Simulation summary

tetragonal ZrHfO4 (I41/a)
functional: MACE-MPA-0 (machine-learned potential)
E_f: -3.59 eV per atom

orthorhombic Mg2HgHf3Ti3Ag3 (Cmm2)
functional: PBEsol
E_f: -0.11 eV per atom

MgHgZn2S4 (R3m)
functional: HSE06
E_f: -0.92 eV per atom

orthorhombic SrZn3 (Pmmn)
functional: LDA
remark: doubtful: it includes the strain energy of another functional's geometry
E_f: -0.19 eV per atom

orthorhombic Hf3TiIn (Cmcm)
functional: PET-OMAD-S (machine-learned potential)
E_f: -0.09 eV per atom

Y5S6 (C2/m)
functional: r²SCAN-L
remark: doubtful: it includes the strain energy of another functional's geometry
E_f: -2.30 eV per atom

monoclinic SrP2 (P21/c)
functional: r2SCAN
E_f: -0.96 eV per atom

YbAuIn2 (Cmcm)
functional: r2SCAN
remark: doubtful: two programs disagree under PBEsol
E_f: -0.63 eV per atom

tetragonal Pt4PdNi5 (P4/mmm)
functional: PBEsol
E_f: -0.06 eV per atom

triclinic Ta10IrPd (P-1)
functional: MS0
E_f: -0.22 eV per atom

Ca2ScIn3O8 (Cm)
functional: HSE06
E_f: -2.39 eV per atom

orthorhombic Y4CoNi2Ga (Pmm2)
functional: AM05
remark: doubtful: it includes the strain energy of another functional's geometry
E_f: -0.38 eV per atom